According to HISS, the orthorhombic CdSe(100) surface (space group Pmmn, No. 59) (film 10.8 angstroms in thickness) has a computed band gap of 2.51 eV. When bulk CdSe (P63mc) is measured, the band gap is 1.75 eV (298 K). According to HSE06, orthorhombic ZnIrY (space group Cmcm, No. 63) has a computed band gap of 0.00 eV.